ScAgF4 (010) surface [No. 14], 7.8 Å thick
functional: DFT-LDA
electron affinity χ: 4.42 eV

In5Sn3 [P4/mmm], Si substituting for In (site 1 of 3), 1 in 20
functional: PET-MAD-S 1.6 (machine-learned potential)
substitution energy E_sub: 1.27 eV

SrCa3MgIn3 [No. 160]
functional: DFT (PBEsol)
incompressibility: 34 GPa

MgNi3 [No. 115], neutral nickel vacancy (V_Ni) (16-fold site), 24 atoms/cell
functional: MS-B86bl
average DOS within approximately ±0.4 eV of the Fermi level: 0.986 states/eV per atom

CaSb [No. 189], substitutional bismuth impurity at the antimony site (Bi_Sb) (site 2 of 2), 1 in every 18 substituted
functional: hybrid DFT (HSE06)
substitution energy E_sub: 0.29 eV

chalcopyrite BeGeN2 (110) surface, 5.9 Å thick
functional: DFT (r2SCAN)
surface energy: 2.27 J m-2

IrAl3 [No. 194], substitutional indium impurity at the aluminum site (In_Al) (3-fold site), with 16.7% indium
functional: DFT (PBEsol)
average DOS within approximately ±0.4 eV of the Fermi level: 0.254 states/eV per atom

ZrSn3S8 [No. 156]
functional: PET-MAD-S 1.6+D3(BJ) (machine-learned potential)
formation energy: -0.92 eV per atom

Hf2Ge (101) surface [No. 140], 6.1 Å thick
functional: hybrid DFT (HSE06)
average DOS within approximately ±0.2 eV of the Fermi level: 0.525 states/eV per atom

Zn2SiO4 [I-42m], (101) surface, 4.0 Å film
functional: hybrid DFT (HSE06)
computed energy gap: 4.50 eV
experiment: bulk Zn2SiO4 (willemite, R-3): band gap = 5.4 eV

Hf4IrCo3 [No. 166], neutral cobalt vacancy (V_Co) (site 1 of 2), 32 atoms/cell
functional: DFT (r2SCAN)
average DOS within approximately ±0.4 eV of the Fermi level: 0.447 states/eV per atom
spin polarization near the Fermi level: 59.98 %
net magnetic moment of the simulation cell (spin only): 12.21 μB
maximum local spin moment: 1.581 μB

LaAuGe [P63/mmc]
functional: hybrid DFT (HSE06)
computed energy gap: 0.00 eV

ScFe8Al3 [No. 156]
functional: DFT (r2SCAN)
average DOS within approximately ±0.4 eV of the Fermi level: 0.671 states/eV per atom
spin polarization near the Fermi level: -30.75 %
maximum local spin moment: 2.545 μB

MoVS3Se [No. 8], ultrathin sheet, number of layers: 1
functional: r2SCAN+D3(BJ)
average DOS within approximately ±0.2 eV of the Fermi level: 0.539 states/eV per atom

Y2ScAlO6 (010) surface [No. 14], 11.1 Å thick
functional: DFT-LDA
computed energy gap: 3.53 eV

C15 YCo2, substitutional tantalum impurity at the yttrium site (Ta_Y), 1 in every 8 substituted
functional: BEEF-vdW
remark: doubtful: it includes the strain energy of another functional's geometry
substitution energy E_sub: 0.79 eV

HfFeIr2Co2Ga2 [No. 115]
functional: DFT (PBEsol)
cell length a: 4.012 Å
c-axis lattice parameter: 6.627 Å
ρ: 13.64 g/cm3
mean nearest-neighbour distance: 2.550 Å
average distance between Co and its 13 nearest neighbours: 2.711 Å

Fe2Co5Ni3 [No. 156]
functional: MACE-MPA-0 (machine-learned potential)
formation energy: 0.03 eV per atom

Zr2WMoS8 [No. 25], substitutional phosphorus impurity at the sulfur site (P_S) (next to 2 Mo and 1 Zr), 1 in every 16 substituted
functional: DFT-LDA
remark: doubtful: it includes the strain energy of another functional's geometry
substitution energy E_sub: 1.94 eV

AlSb (aluminum antimonide) [No. 136], neutral helium interstitial (He_i), 32 atoms/cell
functional: DFT (r2SCAN)
greatest distance moved by any host atom: 0.193 Å

Rh3Sn4, (100) film, about 12 Å thick, with Co for the outermost Rh
functional: hybrid DFT (HSE06)
computed energy gap: 0.00 eV

CaVB4 [No. 191], substitutional manganese impurity at the vanadium site (Mn_V), 1 in every 4 substituted
functional: PBEsol+DMFT
long-time d-shell moment in the paramagnet (maximum over sites): 0.558 μB
largest unscreened (instantaneous) d-shell local moment: 2.073 μB

Sr2Rh4Ga3Sn [No. 115], neutral tin on the rhodium site (Sn_Rh) (site 1 of 3), 30 atoms/cell
functional: hybrid DFT (HSE06)
average DOS within approximately ±0.4 eV of the Fermi level: 0.389 states/eV per atom

SrTiO3 (strontium titanate) [No. 11]
functional: DFT (r2SCAN)
cell length a: 5.824 Å
b: 3.869 Å
c-axis lattice parameter: 7.847 Å
ρ: 3.710 g/cm3
mean nearest-neighbour distance: 1.956 Å
∠(a, c) of the conventional cell: 111.7 °
experiment: SrTiO3 (tausonite, cubic perovskite, Pm-3m): density = 5.12 g/cm³